Task: estimate the SevenNet-l3i5+D3(BJ) (machine-learned potential) result for MgCdZn4O6 [Cm, no. 8].
Answer: lowest optical phonon at the zone centre (negative if imaginary) 55.34 cm⁻¹

Q: What does GFN1-xTB (tight binding) give for TaSi5C6 [P3m1, no. 156]?
A: The lowest optical phonon at the zone centre (negative if imaginary) is 63.51 cm⁻¹.

Q: What does ADP (force field) give for hcp Nb [P63/mmc] (remark: doubtful: it relaxed to a cell whose proportions differ from the given one's by over 8%)?
A: The lowest optical phonon at the zone centre (negative if imaginary) is 16.39 cm⁻¹.

Task: estimate the PET-OMat-S+D3(BJ) (machine-learned potential) result for Sb2S3 [R-3m] (+2.4% biaxial strain in the (0001) plane).
Answer: lowest optical phonon at the zone centre (negative if imaginary) 51.20 cm⁻¹

Task: estimate the MACE-MPA-0 (machine-learned potential) result for TiTaC2 [P4/mmm, no. 123].
Answer: lowest optical phonon at the zone centre (negative if imaginary) 191.7 cm⁻¹

Task: estimate the PET-OMAD-S (machine-learned potential) result for Cd3PbS4 [Pm-3m, no. 221].
Answer: lowest optical phonon at the zone centre (negative if imaginary) 45.79 cm⁻¹

Task: estimate the DFT-PBE result for Sr2ZrSnO6 [I4/m].
Answer: lowest optical phonon at the zone centre (negative if imaginary) -82.39 cm⁻¹

Task: estimate the DFT-PBEsol result for CaTi2GeO6 [Fm-3m, no. 225] (pressure: 6 GPa).
Answer: lowest optical phonon at the zone centre (negative if imaginary) -243.0 cm⁻¹